First-principles data

electron-impact fragmentation of IrCl3 gas into the cation IrCl2⁺ and the atomic anion Cl⁻; r²SCAN-D4//ωB97X-D3(BJ) (remark: not checked against measurements); reaction threshold energy from thermochemistry at 0 K 8.87 eV